DFT results

1. Mg6Ir2Ag (space group P-3m1, no. 164), substitutional Cd impurity at the Mg site (Cd_Mg) (next to 4 Ir and 10 Mg), 1/24 substitution: DFT-PBEsol substitution energy 0.08 eV
2. Pd3As (space group P1, no. 1), substitutional P impurity at the As site (P_As), 1/8 substitution: hybrid DFT (HSE06) substitution energy -0.27 eV
3. Li2O (space group Pnma), Au substituting for Li (4-fold site), 1 in 32: SCAN+rVV10 (remark: doubtful: it includes the strain energy of another functional's geometry) substitution energy 4.40 eV
4. HfTi2VO8 (space group Cm, no. 8), substitutional S impurity at the O site (S_O) (site 2 of 8), 1/32 substitution: hybrid DFT (HSE06) (remark: doubtful: it includes the strain energy of another functional's geometry) substitution energy 4.34 eV